Simulation summary

Calculations on crystalline InAlP2 (P-4m2) with 6.8×10²⁰ cm⁻³ of Sn impurities at 6.25% Al-site occupancy (ordered alloy, periodic dopants in charge state q = 0, undoped lattice parameters from r2SCAN, w/o SOC) with HSE06 on r2SCAN geometries (remark: not checked against measurements) yield a calculated band gap of the pristine host of 2.267 eV.

Calculations on Si-substituted 2H-WS2 (P63/mmc, 2.08% of S replaced, N_Si = 7.7×10²⁰ cm⁻³) (bulk layered structure, periodically repeated neutral impurities, r2SCAN+rVV10 lattice of the pure host, spin-orbit coupling not included) with HSE06 on r2SCAN+rVV10 geometries (remark: not checked against measurements) yield a calculated band gap of the pristine host of 1.576 eV and a calculated gap between occupied and unoccupied bands of the doped supercell at the sampled k-points of 0.613 eV.

With r2SCAN on r2SCAN+rVV10 geometries, we obtain for HfS2 (P-3m1) with Ta on 2.08% of the Hf sites (3.1×10²⁰ cm⁻³) (bulk layered crystal, periodic array of neutral dopants, at the undoped r2SCAN+rVV10 lattice, no spin-orbit coupling) (remark: not checked against measurements) a calculated band gap of the pristine host of 1.388 eV.

Calculations on cubic SrTiO3 (Pm-3m) with Ge on 3.7% of the Ti sites (6.2×10²⁰ cm⁻³) (periodic array of neutral dopants, at the undoped r2SCAN lattice, no spin-orbit coupling) with LAK on r2SCAN geometries (remark: not checked against measurements) yield a calculated band gap of the pristine host of 2.488 eV and a calculated gap between occupied and unoccupied bands of the doped supercell at the sampled k-points of 2.501 eV.

With LAK on r2SCAN geometries, we obtain for the P6₃mc phase of GaN with 1.39% of its gallium atoms replaced by aluminum (6.1×10²⁰ cm⁻³) (neutral dopants in a periodic supercell, undoped r2SCAN lattice parameters, without SOC) (remark: not checked against measurements) a calculated band gap of the pristine host of 2.699 eV and a calculated gap between occupied and unoccupied bands of the doped supercell at the sampled k-points of 2.721 eV.